{"compound": "amorphous In-Ga oxide (In:Ga = 1:5)", "system": "O atom (bonded to 3 Ga; 3.20 Å from the defect) at an O vacancy (charge +2; the missing O was bonded to 1 In and 2 Ga; nearest metals Ga at 2.2 Å, In at 2.3 Å, Ga at 2.7 Å, Ga at 2.9 Å and Ga at 3.3 Å)", "method": "r²SCAN", "remark": "such values missed their lab check; a learned potential made the glass", "oxygen-17 quadrupolar coupling C_Q [MHz]": 5.53, "EFG tensor asymmetry": 0.34}
{"compound": "cobalt monosilicide (CoSi)", "space_group": "No. 198", "system": "freestanding 0.62 nm thick membrane with (110) surface orientation, made, N = 12 layers, Si-terminated both sides, cleaved 0.58 Å above the next mixed Co/Si layer, O coverage 3.7 nm⁻² (ordered, top face only)", "method": "RPBE on rescaled r²SCAN geometries", "remark": "functionals differ widely on its moments", "DOS at EF per conductor atom [states/(eV atom)]": 0.704}
{"compound": "Al-terminated Al3Ta(110) with 17.2 F per nm² preadsorbed plus a further adsorbed F atom", "system": "lateral cell area: 1.4 nm²", "method": "RPBE//rev-vdW-DF2", "remark": "the same calculation in rev-vdW-DF2 missed its lab check on clean surfaces; the surface itself rearranges; the layer rearranges into a lower form than its reference; the layer has a lower arrangement that the search missed; may include a further rebuilding of the surface; the layer is metastable", "binding energy to the surface (negative if bound) [eV]": -4.06, "E_ads − E_ads(clean surface), positive if weaker [eV]": 1.06}
{"compound": "2H-MoTe2 (space group P63/mmc) with N replacing 1.56% of the Te atoms (4.1×10²⁰ cm⁻³)", "system": "bulk layered host at its undoped r2SCAN+rVV10 lattice constants, regularly spaced neutral dopants, without spin-orbit effects", "method": "LAK on r²SCAN+rVV10 geometries", "remark": "not checked against measurements; the valence band edge is ill-defined", "computed center of gravity of the minority-spin in-gap impurity band relative to the valence-band maximum [eV]": 0.35, "computed bottom of the in-gap minority-spin impurity band, measured from the valence band maximum [eV]": 0.33, "computed in-gap IB maximum, E_max − Ev (minority spin) [eV]": 0.36, "in-gap impurity band (IB) occupancy for minority spin [%]": 1, "N character of the minority-spin in-gap impurity band [%]": 8, "combined contribution of the sites adjacent to the N dopant to the spin-minority defect band in the gap [%]": 12}
{"compound": "θ-Al2O3", "space_group": "C2/m", "system": "F on O's site next to F on O's site, charge +1, spin 1/2, on the O site with 3 Al at a mean 1.83 Å and the O site with 3 Al at a mean 1.79 Å, about C1 symmetry, nucleus: O with 4 Al at 1.79 to 2.00 Å, 3.27 Å from the atom with the most spin", "method": "HSE06", "remark": "this charge is never the stable one", "spin-up minus spin-down p occupation in the atom's PAW sphere [electrons]": 0.023}
{"compound": "amorphous Ga-Zn mixed oxide with a molar Ga-to-Zn ratio of 5:1", "system": "O atom (bonded to 3 Ga; 2.91 Å from the defect) at interstitial H (charge -1; as H on metal; nearest metals Ga at 1.5 Å, Ga at 2.5 Å, Ga at 2.8 Å, Ga at 2.9 Å and Ga at 2.9 Å)", "method": "LAK on r²SCAN geometries", "remark": "such values missed their lab check; a learned potential made the glass; usually not the lowest form at this charge; includes a lasting rearrangement of the glass", "oxygen-17 quadrupolar coupling C_Q [MHz]": 5.00}
{"compound": "monoclinic (P21/c) Hf0.5Zr0.5O2 with Eu on 12.5% of the cation sites and compensating vacancies on 3.12% of the O sites", "system": "stress-free, one quasi-random Hf14Zr14Eu4O62 cell", "method": "HSE06 on r²SCAN+rVV10 geometries", "remark": "not checked against measurements; 4f levels left out", "computed bandgap (counting any defect levels) [eV]": 5.20}
{"compound": "hydroxylated wurtzite-phase ZnO(10-10) carrying 3.0 terminal and 3.0 bridging OH with 3.0 co-adsorbed H2O per nm²", "system": "F atom (in F6Mo; bonded to Mo, and to Zn of the surface; one of 3 alike) of reacted MoF6 (turned into F6MoO (with O from the slab, on Zn)), 0.75 nm⁻² coverage", "method": "PBEsol ΔSCF on r²SCAN+rVV10 geometries", "remark": "not checked against measurements; other products may be lower", "F 1s binding energy shift relative to F bonded to Mo in gas-phase MoF6 [eV]": -4.21}
{"compound": "TiF4 adsorbed on bare cubic TaN(100), distorted", "system": "coverage 0.65 per nm², intact", "method": "vdW-DF2", "remark": "the thin slab distorts; the surface is metastable, as it has a lower form", "d_min(Ti_ads-N_surf) [angstrom]": 2.01}
{"compound": "GaP (F-43m) at a substitutional Ge doping level of 3.9×10²⁰ cm⁻³ (P-site dopant fraction x = 1.56%)", "system": "neutral dopants in a periodic supercell, undoped r2SCAN lattice parameters, without SOC", "method": "LAK on r²SCAN geometries", "remark": "not checked against measurements; its carriers are neither clearly free nor bound", "conduction-band shift ΔEc relative to the undoped crystal, aligned at the host cores [eV]": 0.023, "band-unfolding weight of the CBM state [%]": 99, "atom-projected weight of Ge at the conduction band edge EC [%]": 0.3}
{"compound": "an O vacancy with added N near the interface of amorphous HfO2 on amorphous In2O3", "system": "0.0 Å into the amorphous HfO2 from interface 1", "method": "HSE06", "remark": "one site in one model; the defect moves or rebonds away from this site; includes a wider rearrangement of the stack; its depth differs with its charge; this method missed its lab check", "thermodynamic transition level ε(+5/+4) relative to the valence band maximum of amorphous In2O3 [eV]": 1.25}
{"compound": "SnF4(001)", "system": "reaction Sn(tfac)3* + F* → Sn vacancy + SnF(tfac)3(g) (tfac = trifluoroacetylacetonate) at a top Sn atom (originally bonded to 6 F), A = 1.65 nm² per surface cell", "method": "HSE06-D3(BJ)//r²SCAN+rVV10", "remark": "not checked against measurements; a state may be metastable; crowded by its periodic images", "desorption energy (E_des) of the etch product [eV]": 3.07}
{"compound": "wurtzite beryllium oxide", "space_group": "No. 186", "system": "substitutional bismuth impurity at the beryllium site", "method": "HSE06", "remark": "spin-orbit coupling matters here, and is left out; the host's gap may be too narrow", "triple donor level (3+/2+) above Ev [eV]": 1.04, "triple donor level (3+/2+) below Ec [eV]": 8.52, "double donor level (2+/1+) above Ev [eV]": 1.91, "double donor level (2+/1+) below Ec [eV]": 7.66, "donor level (1+/0) above Ev [eV]": 6.22, "donor level (1+/0) below Ec [eV]": 3.35}
{"compound": "the reaction NH3* → NH2* + H* on Ru(10-15) precovered with 2.2 tmm per nm²", "system": "1.35 nm² cell, tmm: trimethylenemethane", "method": "harmonic transition-state theory on r²SCAN+rVV10//rev-vdW-DF2", "remark": "the same calculation in rev-vdW-DF2 missed its lab check on clean surfaces' barriers; the layer rearranges into a lower form than its reference; the layer has a lower arrangement that the search missed; counts from the reactant's rearranged layer; the top may be too high, as its layer is in a higher form than the reactant's; the search may have missed a lower arrangement of the layer", "log10 k_fwd (s⁻¹) at 200 °C": 4.2, "log10 k_fwd (s⁻¹) at 300 °C": 5.7, "log10 k_fwd (s⁻¹) at 400 °C": 6.8}
{"compound": "Pca2_1 Hf0.5Zr0.5O2(111) ferroelectric capacitor with Ir(111) electrodes under short-circuit boundary conditions", "system": "6 cation planes thick, ordered alloy, fcc Ir strained to fit the film, abrupt single-domain model, polarization counted from cubic fluorite, with 1/2 O added and 1/2 H added for each outermost cation at its top interface, polarized toward the top interface", "method": "PBEsol with a finer k-mesh on r²SCAN+rVV10 geometries", "remark": "not checked against measurements; includes any change in the interface's reconstruction", "interfacial OH formation energy relative to the stoichiometric interface, with O2 and H2 at 0 K and no corrections [eV per OH added]": -2.65}
{"compound": "α-In2Se3-type monolayer of AlInTe3 (Te-Al-Te-In-Te from the bottom)", "system": "reference: polar form with bottom tetrahedral metal, reversed-polarization form at its own equilibrium lattice constant", "method": "LDA", "remark": "not checked against measurements; the gap closes away from the polar form, so it's sensitive to the k-mesh", "energy relative to the polar form [meV per 5-atom cell]": -80.12}
{"compound": "clean Ag(111)", "system": "ordered monolayer of the sulfonic acid C8H18O3S (R-SO3H → RSO3* + ½ H2, R = octyl), areal density 3.97 nm⁻², 2-molecule supercell", "method": "rev-vdW-DF2", "remark": "this kind of calculation missed its lab check", "adlayer thickness from the outermost atom of the uncoated surface to that of the adsorbates, disregarding hydrogen [angstrom]": 10.5}
{"compound": "a-InGaZnO4 with 6.9 surface OH sites per nm²", "system": "band of the skeletal bend at N bonded to two C and Si (the highest in wavenumber of 3 such; one mode per cell) at the reacting site before the step O-SiH2(NEt2)* + H2O → O-SiH2(OH)* + HNEt2 (earlier: SiH2(NEt2)2 binds at O-H and loses NEt2 as HNEt2), A_cell = 1.2 nm²", "method": "rev-vdW-DF2", "remark": "such values missed their lab check in r2SCAN+rVV10; one small patch, and a learned potential made the glass", "vibrational frequency in the harmonic approximation [cm^-1]": 483}
{"compound": "amorphous In-Zn oxide (In:Zn = 5:1)", "system": "In atom (bonded to 5 O; 2.81 Å from the defect) at interstitial H (charge -1; as H on metal; nearest metals In at 1.9 Å, In at 2.0 Å, In at 2.8 Å, Zn at 3.0 Å and In at 3.2 Å)", "method": "r²SCAN", "remark": "such values missed their lab check, which had only other elements; a learned potential made the glass; usually not the lowest form at this charge; includes a lasting rearrangement of the glass", "¹¹⁵In quadrupole coupling C_Q (eQV_zz/h) [MHz]": -133, "EFG tensor asymmetry": 0.89}
{"compound": "Ag segregant at the coincidence interface between Rh(111) and β-Si3N4(0001)", "system": "1 solute per 1.56 nm², 25:3 surface unit cell match, twist angle 30°, Si3N4 strain 2% and 2%", "method": "RPBE", "remark": "the same calculation in r2SCAN missed its lab check; an idealized interface, with no sites tried inside the Si3N4; the fracture surfaces are metastable", "Rice-Wang strengthening energy per solute atom (positive = strengthening, negative = embrittling), solute remaining on the Rh surface [eV]": -0.09}
{"compound": "reaction Mo(CH2CHCH2)Cp(CO)2* → Mo(CH2CHCH2)Cp(CO)* + CO* on Mo(110) precovered with 4.6 NH per nm²", "system": "lateral cell area: 1.75 nm²", "method": "rev-vdW-DF2", "remark": "the barrier may be too high, as the path starts above the reactants' lowest state", "molybdenum-carbon distance in the activated complex (bond being broken) [angstrom]": 2.61, "ν‡ (magnitude of the imaginary frequency, fixed slab) [cm^-1]": 51, "net Bader charge of the adsorbate at the transition state [e]": -2.81, "ZPVE correction to the forward barrier height [eV]": -0.01}
{"compound": "(Be, Hf)-codoped w-GaN with Be on 12.5% and Hf on 12.5% of cation sites", "system": "fully relaxed, one Ga36Be6Hf6N48 SQS, uniform switching through the layered hexagonal (P6_3/mmc) structure", "method": "LDA", "remark": "not checked against measurements", "ΔEsw (switching barrier) [meV per formula unit]": 321.8, "energy offset of the reversed-polarization state from the starting state, without dopant migration [meV per formula unit]": -1.3, "spontaneous polarisation along c, taken as half the switched charge [μC/cm2]": 129.2}
{"compound": "gas-phase reaction Co(Me-amd)2 → Co(Me-amd) + Me-amd", "system": "Me-amd: N,N'-dimethylacetamidinato", "method": "a collision-limit estimate on r²SCAN-D4//PBE0-D3(BJ)", "remark": "not checked against measurements; a ground state's spin is unsure", "upper bound on log10(k∞/s⁻¹) at 200 °C": -22.3, "upper bound on log10(k∞/s⁻¹) at 300 °C": -14.8, "upper bound on log10(k∞/s⁻¹) at 400 °C": -9.6}
{"compound": "Cd-doped wurtzite ZnS with Cd on 4.17% of cation sites", "system": "0 GPa, one Zn46Cd2S48 quasirandom supercell, lowest of the unconstrained ferroelectric switching paths found, 48 formula units", "method": "HSE06 on r²SCAN+rVV10 geometries", "computed bandgap (at the transition state) [eV]": 3.40}
{"compound": "a-InGaZnO (In:Ga:Zn = 1:2:1)", "system": "O atom (bonded to 2 In and 1 Ga at 1.80 to 2.11 Å), no defects, quench #7", "method": "r²SCAN with semicore states", "remark": "such values missed their lab check; a learned potential made the glass", "oxygen-17 quadrupolar coupling C_Q [MHz]": 5.23}
{"compound": "molybdenum mononitride (MoN)", "space_group": "No. 62", "system": "iron diffusion by exchange with a vacancy, substituting for Mo, with an Mo vacancy partner, cell setting b < c < a", "method": "RPBE on r²SCAN geometries", "remark": "not checked against measurements; the perfect host can distort, which makes this less sure; activation energies built on it missed their lab check", "Em along [010] [eV]": 2.17, "upper bound on the migration barrier within the (100) plane [eV]": 2.60, "upper limit on the migration energy for diffusion in all three dimensions [eV]": 2.92, "E_saddle,max (solute hops) − E_min (solute–vacancy pair) [eV]": 1.14}
{"compound": "a-InGaZnO (In:Ga:Zn = 3:1:1)", "system": "O atom (neighbours Ga at 1.91 Å (which has 4 O), Zn at 2.05 Å (4 O), In at 2.27 Å (5 O), In at 2.32 Å (5 O); 2.73 Å from the defect) at an O vacancy (charge 0; the missing O was bonded to 3 In; nearest metals In at 1.7 Å, In at 1.9 Å, In at 2.0 Å, In at 3.6 Å and Zn at 3.7 Å), broadening = 1 eV, energy calibrated to expt. ZnO peak", "method": "r²SCAN with half a core hole", "remark": "not checked against measurements; a learned potential made the glass", "O K-edge absorption cross section at the 1st of 3 peaks [Mb]": 1.16, "O K-edge XAS peak cross-section (peak 2 of 3) [Mb]": 0.86, "O K-edge XAS peak height (absolute cross section, 3rd of 3 peaks) [Mb]": 0.42}
{"compound": "a Si dangling bond (backed by three Si) near the interface of SiO2 on Si(001)", "system": "0.7 Å into the Si from interface 2, total charge 0, reaction: Si-H → bare Si + H in a nearby bond", "method": "RPBE", "remark": "one path at one site in one model; the same calculation in HSE06 missed its lab check", "energy barrier from the initial state to the transition state [eV]": 2.10}
{"compound": "ScAl", "space_group": "No. 221", "system": "anti-site disordering, long-range order parameter S = 0.75 (S = 1 fully ordered, S = 0 fully random), ferromagnetic starting moments", "method": "PBEsol", "remark": "relaxed without spin", "estimated relative weight of Sc states in the Fermi-level PDOS [%]": 95, "estimated relative weight of Al states in the Fermi-level PDOS [%]": 5}
{"compound": "bare Cu2O(111)", "system": "etch step *Cu + *OH + HCl(g) → *Cu-Cl + H2O(g) (HCl turning OH into H2O; once the site has reacted with 1 HCl), 1.24 nm² cell", "method": "HSE06-D3(BJ)//r²SCAN+rVV10", "remark": "the surface is metastable, as it has a lower form", "computed energy gap Eg of the thin slab with its surface states prior to the reaction [eV]": 1.94, "slab HOMO energy vs. vacuum before the reaction step [eV]": -5.88, "slab conduction band minimum (CBM) including surface states, relative to vacuum, before reaction [eV]": -3.93}
{"compound": "clean W(110)", "system": "band of the C-O stretch of O bonded to C and W (one mode per cell) at the reacting site after the step Mo(CO)6 → Mo(CO)5* + CO*, A_cell = 1.1 nm²", "method": "PBEsol", "remark": "such values missed their lab check in r2SCAN+rVV10; the product may have lower forms", "vibrational frequency in the harmonic approximation [cm^-1]": 1188}
{"compound": "Si0.5Ge0.5(100)-(2×1), with one H on each dimer atom, then modified (added O: 3.3 per nm²)", "system": "recoil ejection of SiO2 from the surface, kick along the outward normal to the group SiO2 as a whole with ligands that it shared with its neighbours, which has 1 Si-Ge, 1 Si-O and 2 O-Si bonds to the surface and whose Si lies 2.69 Å below the highest atom, 1.22 nm² cell at 0 K, one trajectory after a recoil of 16.15 eV, the departing fragment being the kicked atoms with any ligands that hung on them, less any that have broken away", "method": "r²SCAN molecular dynamics", "restoring force on the departing fragment at 7.64 fs [eV/Å]": 7.98, "restoring force on the departing fragment at 16.3 fs [eV/Å]": 6.24, "restoring force on the departing fragment at 25.28 fs [eV/Å]": 4.41, "restoring force on the departing fragment at 37.28 fs [eV/Å]": 3.90, "restoring force on the departing fragment at 50.78 fs [eV/Å]": 0.27, "restoring force on the departing fragment at 65.63 fs [eV/Å]": 2.26}